Computed values

Calculations on the Σ17(410) Cu GB with S_i at site 1 and O_Cu at the tight site with PET-MAD (a learned potential) yield a ΔE_seg per defect of -1.02 eV and an excess volume ΔV/A of 1.41 Å.

With CCSD(T) at the basis limit, we obtain for the insertion of AlBr into H3Si-GeH3 an insertion barrier relative to separated reactants of 108.98 kJ/mol, an energy change of the reaction of -76.79 kJ/mol and a singlet–triplet separation of the inserting reagent of 277.34 kJ/mol.

Calculations on oxygen on +0.8%-strained Ti_ML/Zr(0001) with PET-MAD (a learned potential) yield an O adatom adsorption energy (1/4 ML) of -7.39 eV, a differential O adsorption energy from 1/4 to 1/2 ML of -7.16 eV, a differential O chemisorption energy (1/2 → 1 ML) of -6.29 eV and a vertical vibrational frequency of oxygen at a coverage of 1/4 monolayer of 464 cm^-1.

With r2SCAN (VASP, on a learned potential's structure, coarse mesh), we obtain for a (10-14) grain boundary in Ru a grain boundary energy of 1.88 J m⁻².

Calculations on Se for Si in the film (site 1, with 2 Ti and 4 Si as neighbours) at a contact of amorphous Ti0.50Si0.50 on Si, wide sample 2 with a tunnelling model on HSE06 with spin–orbit coupling yield a log base 10 of the area-specific contact resistance in Ω cm² of -9.24.

With PET-MAD (a learned potential), we obtain for O hopping along Ge(for Si⁰)-Si²⁺-CH2(for O) at a Si(110)/SiO2 interface, model H (entry 20: Si-Si 2.40 Å, Si-O-Si 129°) at +3.0% strain a reaction energy ΔE for the diffusion step of 1.73 eV and a migration energy barrier of 3.06 eV.

Calculations on oxygen on a monolayer of Ni on Co(0001) with PET-MAD (a learned potential) yield an O adatom adsorption energy (1/4 ML) of -3.44 eV, a differential O chemisorption energy (1/2 → 1 ML) of -0.591 eV and a vertical vibrational frequency of oxygen at a coverage of 1/4 monolayer of 552 cm^-1.

With PET-MAD (a learned potential), we obtain for oxygen adsorbed on a single atomic layer of aluminum over copper on rhenium (0001) an O adatom adsorption energy (1/4 ML) of -5.21 eV, a differential O adsorption energy from 1/4 to 1/2 ML of -5.29 eV, a differential O chemisorption energy (1/2 → 1 ML) of -6.08 eV and a vertical vibrational frequency of oxygen at a coverage of 1/4 monolayer of 403 cm^-1.

Calculations on the Σ17(530) GB of Mo containing a monovacancy at the compact Mo site with PET-MAD (a learned potential) yield a ΔE_seg per defect of -2.31 eV, a grain boundary energy of 1.97 J m⁻² and an excess volume ΔV/A of 0.196 Å.

With HSE06 with spin–orbit coupling, we obtain for the carbon dopant replacing silicon at film site 2, next to 3 Ni and 2 Si atoms, in sample 3 of an amorphous Ni0.50Si0.50 contact to silicon a dopant segregation energy referenced to the bulk of 1.63 eV and a change in electron Schottky barrier height of -0.111 eV.

With PET-MAD (a learned potential), we obtain for phosphorus diffusion via O-Si⁴⁺-O around site 113 (Si-O-Si bond angles of 148° and 147°) in amorphous SiO2 in the presence of an O vacancy a reaction energy ΔE for the diffusion step of -0.442 eV and a migration energy barrier of 1.14 eV.

Calculations on a Ru (10-14) grain boundary with interstitial C at sites 1 and 3 and substitutional C at the tight site with PET-MAD (a learned potential) yield a ΔE_seg per defect of -0.722 eV, a grain boundary energy of 0.297 J m⁻² and an excess volume ΔV/A of 0.656 Å.

Calculations on a (10-13) grain boundary in Ru with interstitial S at site 1 and substitutional S at the tight site with PET-MAD (a learned potential) yield a ΔE_seg per defect of -0.497 eV, a grain boundary energy of -0.0918 J m⁻² and an excess volume ΔV/A of 1.20 Å.

With HSE06 with spin–orbit coupling, we obtain for As substituting for Si on the film side of the a-Ti0.33(Si,Ge)0.67/Si0.5Ge0.5 contact (site 7, coordinated to 4 Ti, 2 Ge and 2 Si, sample 4) a dopant segregation energy referenced to the bulk of -1.07 eV and a change in electron Schottky barrier height of -0.0117 eV.

With PET-MAD (a learned potential), we obtain for a 2-fold supercell of the Σ5(310) copper grain boundary with one atom removed from the most open site a ΔE_seg per defect of 0.102 eV and an excess volume ΔV/A of 0.610 Å.

With kinetic Monte Carlo on PET-MAD (a learned potential), we obtain for chemisorbed O on 1 ML Pt/Ir(111) after dosing 3 L of O2 at 350 K an oxygen coverage of 0.46 ML.

With r2SCAN (our DFT code, four layers), we obtain for an O adlayer on a monolayer Mo film on the Re(0001) substrate an O adatom adsorption energy (1/4 ML) of -4.57 eV, a differential O adsorption energy from 1/4 to 1/2 ML of -4.44 eV, a differential O chemisorption energy (1/2 → 1 ML) of -3.61 eV and a Δφ(θ = 1/4 ML) of -0.10 eV.

With PET-MAD (a learned potential), we obtain for oxygen on +6%-strained Ca_ML/Pb(111) an O adatom adsorption energy (1/4 ML) of -6.57 eV, a differential O adsorption energy from 1/4 to 1/2 ML of -6.12 eV, a differential O chemisorption energy (1/2 → 1 ML) of -5.36 eV and a vertical vibrational frequency of oxygen at a coverage of 1/4 monolayer of 267 cm^-1.

Calculations on the insertion of Al(CH3) into the H3Si–SiH3 bond with CCSD(T) (PySCF, jul-cc-pV(D+d)Z) yield an insertion barrier relative to separated reactants of 107.14 kJ/mol, an energy change of the reaction of -96.14 kJ/mol and a singlet–triplet separation of the inserting reagent of 198.09 kJ/mol.

Calculations on Tl diffusion via the O–Si⁴⁺–O path at the SiO2/Si(001) interface (model A, around site 5, ∠Si–O–Si = 131° and 146°) with PET-MAD (a learned potential) yield a reaction energy ΔE for the diffusion step of 0.287 eV and a migration energy barrier of 0.356 eV.

With PET-MAD (a learned potential, unrelaxed), we obtain for the In-for-Si substitution at plane 3, site 2 (4-fold coordinated by Si) in a-Ti0.50Si0.50-on-Si contact sample 3 a dopant segregation energy referenced to the bulk of -0.651 eV.

With r²SCAN, we obtain for a Σ = 13 (320) molybdenum grain boundary with S in place of the tightly packed Mo atom and C in place of the loosely packed one a ΔE_seg per defect of -1.90 eV, a grain boundary energy of 0.256 J m⁻², an excess volume ΔV/A of 0.844 Å and a specific resistance AR of 1.044 fΩ m².

Calculations on the insertion of AlH into the H3Si–OCH3 bond with ωB97M-V (PySCF) yield a prereactive complex binding energy of 53.61 kJ/mol, an insertion barrier relative to separated reactants of -3.63 kJ/mol and an energy change of the reaction of -155.21 kJ/mol.

With PET-MAD (a learned potential), we obtain for the Ga atom jumping along Si(0)–Si(III)–O in Si(110)/SiO2 interface model A (entry 34, Si–Si = 2.42 Å, Si–O–Si = 143°) at strain ε = +2.0% a reaction energy ΔE for the diffusion step of 0.967 eV and a migration energy barrier of 0.967 eV.

Calculations on the Se dopant occupying Ge site 3 in plane 1 of an amorphous Ti0.50Ge0.50 contact to Ge (2 Ti and 3 Ge nearest neighbors, sample 1) with r2SCAN (VASP, relaxed) yield a dopant segregation energy referenced to the bulk of -1.57 eV, a change in electron Schottky barrier height of -0.0576 eV and a volume increase due to the dopant of 1.52 Å3.

With r2SCAN (our DFT code, relaxing), we obtain for a Σ7 twist (111) grain boundary in Cu with P for its tight atom a ΔE_seg per defect of -0.234 eV, a grain boundary energy of 0.318 J m⁻² and an excess volume ΔV/A of 0.421 Å.

With PET-MAD (a learned potential), we obtain for oxygen on a monolayer of Ta on W on Mo(110) at +2% strain an O adatom adsorption energy (1/4 ML) of -5.95 eV, a differential O adsorption energy from 1/4 to 1/2 ML of -5.67 eV, a differential O chemisorption energy (1/2 → 1 ML) of -4.91 eV and a vertical vibrational frequency of oxygen at a coverage of 1/4 monolayer of 527 cm^-1.

Calculations on a Σ = 13 (320) tungsten grain boundary with B inserted into interstice 1 with PET-MAD (a learned potential) yield a ΔE_seg per defect of -3.40 eV and an excess volume ΔV/A of 0.364 Å.

Calculations on substitutional Al on Ge site 3 (4 Ti, 2 Ge and 1 Si neighbors) in the amorphous Ti0.50(Si,Ge)0.50 contact film on Si0.5Ge0.5 (sample 4) with HSE06 with spin–orbit coupling yield a dopant segregation energy referenced to the bulk of -0.62 eV and a change in electron Schottky barrier height of 0.0624 eV.

With OrbMol (a learned potential, on PBE0 structures), we obtain for the insertion of GeHCl into the H3Si–NH2 bond a prereactive complex binding energy of 83.50 kJ/mol, an insertion barrier relative to separated reactants of 31.09 kJ/mol and an energy change of the reaction of -88.69 kJ/mol.

Calculations on the Ga_Si defect with 2 Ge and 2 Si in its coordination shell at site 1 in plane 4 of the Si0.5Ge0.5/a-Ti0.50(Si,Ge)0.50 junction (wide sample 7) with PET-MAD (a learned potential, unrelaxed) yield a dopant segregation energy referenced to the bulk of -0.000894 eV.

Calculations on P for Si in the film (site 12, with 7 Ti and 1 Si as neighbours) at a contact of amorphous Ti0.50Si0.50 on Si, wide sample 1 with r2SCAN (our DFT code, unrelaxed) yield a dopant segregation energy referenced to the bulk of -1.05 eV and a change in electron Schottky barrier height of -0.00893 eV.